Simulation summary

Zn3S2Te (I-4m2)
functional: PBEsol
theoretical lowest direct band-gap energy E_dir: 1.111 eV

GeCl3 (R-3), using the SiCl3 cell parameters
functional: HSE06+D3
theoretical lowest direct band-gap energy E_dir: 4.884 eV

InGa2N3 (I-4m2), ε_[001] = -1.5%, uniaxial
functional: DD-RSH-CAM
remark: doubtful: the k-mesh, or the interpolation on it, may be too coarse
theoretical lowest direct band-gap energy E_dir: 1.882 eV

NaAgGa2S2Te2 (C2)
functional: PBEsol
theoretical lowest direct band-gap energy E_dir: 1.195 eV

CaBePH (P3m1)
functional: r2SCAN0
theoretical lowest direct band-gap energy E_dir: 3.983 eV

ordered Sn0.5Si0.5PbO4 (Cmmm)
functional: r2SCAN0
theoretical lowest direct band-gap energy E_dir: 2.294 eV

Mg2Sn2Se3Te (Cm)
functional: CAM-B3LYP
theoretical lowest direct band-gap energy E_dir: 3.141 eV

Al7P2As5 (R3m)
functional: HSE06
theoretical lowest direct band-gap energy E_dir: 2.975 eV

Tl2AsF5 (I4mm)
functional: GW (G0W0@LDA)
theoretical lowest direct band-gap energy E_dir: 5.912 eV

ordered In0.5Ga0.5S (R3m), ε_biax = -2% in the (0001) plane
functional: PBE0
theoretical lowest direct band-gap energy E_dir: 3.106 eV

Ga4NP2As (I-42m)
functional: MS0
theoretical lowest direct band-gap energy E_dir: 1.054 eV

ordered LaTa0.5Nb0.5Se4 (C2)
functional: rev-vdW-DF2
remark: doubtful: the gap is so narrow that the bands may be crossed or inverted
theoretical lowest direct band-gap energy E_dir: 0.274 eV

BaCaBiF (P4/nmm)
functional: HSEsol
theoretical lowest direct band-gap energy E_dir: 1.668 eV

Na4ZnSb2 (R-3m)
functional: DD-RSH-CAM
theoretical lowest direct band-gap energy E_dir: 1.642 eV

ZnTiF6 (R-3)
functional: HSE06
theoretical lowest direct band-gap energy E_dir: 6.846 eV

RbTaSCl4 (C2), +1% biaxial strain in the (010) plane
functional: PBEsol
theoretical lowest direct band-gap energy E_dir: 2.450 eV

Ba2MgF6 (I4/mmm)
functional: PBEsol
theoretical lowest direct band-gap energy E_dir: 7.001 eV

GaAl4As5 (Imm2)
functional: LDA
theoretical lowest direct band-gap energy E_dir: 1.388 eV

rhombohedral LaGaO3, ε_biax = +1.2% in the (0001) plane
functional: WC
theoretical lowest direct band-gap energy E_dir: 3.319 eV
experiment: unstrained LaGaO3 (orthorhombic perovskite, Pnma): band gap = 4.4 eV

W3S5Te (Cm)
functional: HSE06+D3(BJ)
theoretical lowest direct band-gap energy E_dir: 1.652 eV

SiS2 (P4_2/mnm)
functional: HSEsol
theoretical lowest direct band-gap energy E_dir: 0.797 eV

NbPtGa (F-43m)
functional: HSE06
theoretical lowest direct band-gap energy E_dir: 1.093 eV

Y2S3 (P-3m1)
functional: DSH
theoretical lowest direct band-gap energy E_dir: 3.409 eV
experiment: Y2S3 (monoclinic, P21/m): band gap = 2.58 eV

AuPO4 (I-4), on the lattice of AuAsO4
functional: mBEEF
theoretical lowest direct band-gap energy E_dir: 1.919 eV